crystal	system	theory	remark	total spin magnetic moment (q = +2) [μ_B]	length of the shortest bond formed by the O atom, with O, in the +2 charge state [Å]	q_IAO(O), charge state +2 [e]	Hirshfeld spin population of the most spin-polarized atom, O, charge state +2 [μ_B]
near-interfacial O_i defect in an a-HfO2/a-In2O3 stack	2.3 Å deep in the a-In2O3 layer measured from interface 2, with bonds to 1 In and 1 O when charged +2, and to 3 In when charged -2	DFT-HSE06	one site in one model	2	1.299	-0.21	0.79